the gas-phase abstraction Rh(acac)(cod) + CH3 → Rh(cyclo[CH2CH2CHCHCH2CHCHCH])(acac) + CH4 (acac: acetylacetonate, cod: 1,5-cyclooctadiene) was studied in transition-state theory with Eckart tunneling on PBE0-D3(BJ)//ωB97X-D3(BJ) (remark: not checked against measurements), where its log10 of the rate constant in cm³ molecule⁻¹ s⁻¹ (100 °C, high-pressure limit) equals -15.2, its log10 of the rate constant in cm³ molecule⁻¹ s⁻¹ (200 °C, high-pressure limit) equals -14.8, its log10 of the rate constant in cm³ molecule⁻¹ s⁻¹ (300 °C, high-pressure limit) equals -14.5 and its log10 of the rate constant in cm³ molecule⁻¹ s⁻¹ (400 °C, high-pressure limit) equals -14.2.

the homogeneous gas-phase protolytic reaction between SiH(CH3)3 and HBr producing SiBr(CH3)3 and H2 was studied in transition-state theory with Eckart tunneling on r²SCAN-D4//ωB97X-D3(BJ) (remark: the same calculation in ωB97M-V missed its lab check on rates), where its log10 of the rate constant in cm³ molecule⁻¹ s⁻¹ (100 °C, high-pressure limit) equals -27.6, its log10 of the rate constant in cm³ molecule⁻¹ s⁻¹ (200 °C, high-pressure limit) equals -24.5, its log10 of the rate constant in cm³ molecule⁻¹ s⁻¹ (300 °C, high-pressure limit) equals -22.4 and its log10 of the rate constant in cm³ molecule⁻¹ s⁻¹ (400 °C, high-pressure limit) equals -20.9.